RPBE on r2SCAN+rVV10 geometries gives a shorted capacitor of tetragonal (P4mm) PbTiO3 (001) on SrO-ended SrRuO3(001) and under Al(001) (17 cation planes thick, ending in TiO2, cubic perovskite SrRuO3 and fcc Al strained to fit the film, abrupt single-domain model, polarized away from the top interface) (remark: the same calculation in HSE06 missed its lab check; an electrode reconstructed; carriers spilled into the film in r2SCAN+rVV10, so barriers and fields reflect a pinned band edge, not the interface) an electron SBH at the interface on the tail side of the polarization vector of -0.12 eV, an n-type Schottky barrier with polarisation pointing towards the interface of -0.17 eV, a hole SBH at the interface on the tail side of the polarization vector of 1.85 eV and a hole barrier Φ$_{h}$ at the interface with positive bound polarization charge of 1.91 eV.
HSE06-D3(BJ)//r2SCAN+rVV10 gives the reaction Ga(C2H5)2* → GaC2H5* + H* + C2H4(g) (β-hydride elimination; the group's β H atom goes to a surface As atom that is two bonds from its site) at a threefold atom at the trench's edge and the dimer atom that it bears (Ga-H and As-Ga(C2H5)2) on β2(2×4) reconstruction of otherwise bare GaAs(001) (periodic surface cell, 2.55 nm²) (remark: not checked against measurements) an energy of desorption of the gaseous product of 0.51 eV.